Simulation summary

PBEsol gives the neutral Li$_{i}$ defect in LiHS in Ama2, orthorhombic (48-atom simulation cell) a largest shift of a host atom of 0.611 Å.
PBE+D4 gives a (11$\bar{2}$0) slab of ordered In$_{0.5}$Al$_{0.5}$N in P3m1, trigonal (t$_{film}$ = 9.9 Å) an ionization energy of 5.32 eV.
PBE gives Bi substituting for Te in MgTe in F-43m (1 in 16) a net spin moment of the cell of 0.996 μB and a largest spin moment on one atom of 0.268 μB.
HSE06@PBE predicts that a (001) slab of RbBSe$_3$ in P2$_1$/c, monoclinic (t$_{film}$ = 5.9 Å) has a computed band gap of 2.57 eV.